First-principles data

We ran r2SCAN with HSE06 band edges on Nb_{Si} in zircon-type hafnium(IV) silicate (under the most favourable growth conditions for the dopant, Δμ_Nb = -1.35 eV and Δμ_Si = -2.27 eV relative to the elemental phases) (remark: not converged with the cell's size; an unsure finite-size correction; not checked against measurements) and found that its formation energy with Fermi level at valence band top (charge -4) is 27.89 eV.

When Zn2SnO4 (P4122) with Ce on 12.5% of the Zn sites (3.1×10²¹ cm⁻³) (periodic array of neutral dopants, site beside 4 O, at the undoped r2SCAN lattice, no spin-orbit coupling) is calculated with LAK on r2SCAN geometries (remark: not checked against measurements), the shift on doping of the lowest level into which the valence band edge splits (majority spin) is -0.363 eV, the spectral weight of the lowest level into which the valence band edge splits (majority spin) is 10 %, the shift on doping of the second-lowest level into which the valence band edge splits (majority spin) is -0.276 eV, the spectral weight of the second-lowest level into which the valence band edge splits (majority spin) is 16 %, the shift on doping of the third-lowest level into which the valence band edge splits (majority spin) is -0.210 eV and the spectral weight of the third-lowest level into which the valence band edge splits (majority spin) is 7 %.

When Ti doping on the Hf site in an amorphous HfO2 capacitor stack with Ru(0001) electrodes on both sides (2.8 Å from the outermost electrode layer at interface 1, site with 5 O + 3 Ru nearest neighbours, areal density 10.5×10¹³ cm⁻²) is calculated with HSE06 hybrid DFT (remark: one site in one model; includes a wider rearrangement of the stack; run without spin; a hybrid's energy for a metal is a doubtful reference; not checked against measurements), the formation energy at the electrode's Fermi level (against hcp Ti and hcp Hf) is 0.98 eV.

We ran r2SCAN+rVV10 on ZnEt2 adsorbed on bare amorphous Al2O3 (coverage 0.90 per nm², reacted: split into ZnC2H5 (on O) and C2H5 (on Al), 1 Zn-C bond opened) (remark: not checked against measurements; one small patch, and a learned potential made the glass; other products may be lower) and found that its reactive adsorption energy from the gas (negative if exothermic) is -1.95 eV.

We ran rev-vdW-DF2 on B adatoms on the stepped Rh(211) surface (1.4 × 10¹⁴ B atoms/cm², lowest-energy position) and found that its vibrational frequency of B in the fixed host (lowest of three modes) is 287 cm⁻¹, its vibrational frequency of B in the fixed host (middle of three modes) is 567 cm⁻¹ and its vibrational frequency of B in the fixed host (highest of three modes) is 581 cm⁻¹.

We ran RPBE//r2SCAN+rVV10 on the reaction O-Si(SiCl3)Cl2* + tBuOH → O-Si(SiCl3)Cl(OtBu)* + HCl (co-reactant's ligand exchange; following O-H* + Si2Cl6 → O-Si(SiCl3)Cl2* + HCl; the grafted Si is bonded to one O of the surface; SiCl3 = trichlorosilyl) on α-cristobalite SiO2(101) surface with 4.9 single silanol groups/nm² (1.63 nm² surface cell) (remark: not checked against measurements) and found that its adsorption energy before reaction (negative if bound) is 0.05 eV, its reaction energy (from the separated reactants to the separated products) is 0.19 eV, its reaction energy (from the separated reactants to the adsorbed products, before desorption) is 0.07 eV and its desorption energy of the gaseous product is 0.12 eV.

We ran r2SCAN-D4/SMD//B3LYP-D4 on the splitting of GeH2(OH)-SiH3 (model cluster for SiGe) at its Ge–Si bond by the HF2⁻ anion together with the NH4⁺ cation in aqueous medium (reactants plus 3 explicit H2O, preformed etchant complex conc. 1 M, associative mechanism, alt. to lowest path found) (remark: this method missed its lab check; rough, as a constrained structure stands in for a saddle; ωB97M-V's barriers for Ge and SiGe are far above those from measured etch rates) and found that its Gibbs energy barrier at 25 °C (largest rise from the reactants or any minimum reached first) is 147.8 kJ/mol.

We ran DD-PBE0 on HSE06 geometries on Ir_{i} in monoclinic hafnium(IV) oxide [P21/c] (charge 0, spin 1/2, about C1 symmetry, nucleus: Hf with 7 O at 2.09 to 2.27 Å and 1 Ir at 2.55 Å, 2.55 Å from the atom with the most spin) (remark: this charge is never the stable one) and found that its net spin on the atom (in its Voronoi cell) is 0.065 electrons.